{"formula": "hexagonal GaN", "case": "P–S complex (P_N–S_N), charge +1, atom: S with 4 Ga at 2.23 to 2.27 Å, part of the defect", "xc": "PBEsol ΔSCF on r2SCAN geometries", "remark": "such values missed their lab check, which had only other elements", "core-level S 2p binding-energy shift (relative to S on N's site at charge +1) [eV]": -0.04}
{"formula": "molybdenite (MoS₂)", "sg": "P6₃/mmc", "case": "Se–Se complex (Se_S–Se_S), 2H polytype, at the measured lattice, charge 0, atom: S with 3 Mo at 2.40 Å, 5.5 Å from the defect", "xc": "HSE06 ΔSCF on r2SCAN geometries", "remark": "such values missed their lab check, which had only other elements", "core-level S 2p binding-energy shift (relative to the perfect crystal) [eV]": -0.04}
{"formula": "zinc-blende ZnS", "sg": "F-43m", "case": "vacancy of S next to a vacancy of S, charge 0, atom: S with 4 Zn at 2.27 to 2.37 Å, 3.8 Å from the defect", "xc": "PBEsol ΔSCF on r2SCAN geometries", "remark": "such values missed their lab check, which had only other elements", "core-level S 2p binding-energy shift (relative to the perfect crystal) [eV]": 0.19}